DFT results

compound; space group; system; theory; remark; result
Mg2C; Fm-3m; Se dopant on a Mg site, 1 in 32; HSE06 hybrid DFT; -; "calculated widest gap near the Fermi level 1.147 eV; calculated gap between filled and empty levels 1.147 eV"
Ca2CoCuN2; Pmmm; neutral Co vacancy, 24-atom cell; r2SCAN meta-GGA; -; "net spin moment of the cell 2.973 μB; largest spin moment on one atom 2.109 μB"
2H-WTe2; -; Ni dopant on a W site, 1 in 8; r2SCAN meta-GGA; doubtful: it includes the strain energy of another functional's geometry; substitution energy 1.57 eV
Sr3Mg2; P4/mbm; -; mBEEF; -; density of states within about 0.4 eV of the Fermi level 0.989 states/eV per atom
TaGeTe4; Cmc21; two-dimensional (2D) nanosheet, 1 layer; r2SCAN+D3(BJ); -; "mean distance to the nearest neighbour 2.752 Å; height between the outermost atoms 7.240 Å; lattice constant a 3.829 Å; lattice constant b 10.85 Å"
Mg2C3; C2/m; (010) surface, 9.3 Å film; HSE03; -; electron affinity 2.22 eV
V8AlGe2; C2/m; (001) surface, 11.2 Å film; r2SCAN+D3(BJ)-ATM; doubtful: the cells may be in different spin or electronic states, so their differences needn't come from the stated change; density of states within about 0.2 eV of the Fermi level 0.635 states/eV per atom
Ga2AlP3; Cc; (010) surface, 5.8 Å film; vdW-DF-cx; -; electron affinity 5.04 eV
Zr3S2; Fmmm; -; DFT (PBEsol); -; calculated band gap 0.00 eV
TiNbWAl9; Cm; neutral vacancy on the Al sublattice (next to 8 Al, 3 Nb and 1 Ti), 36-atom cell, from the pure elements; r2SCAN meta-GGA; -; formation energy 2.64 eV
ZrNbMn4 (10-10) surface; P-3m1; 4.2 Å film; HSE06 hybrid DFT; -; calculated band gap 0.00 eV
V3Ga2N; P4132; -; DFT-LDA; doubtful: it includes the strain energy of another functional's geometry; formation energy -0.80 eV per atom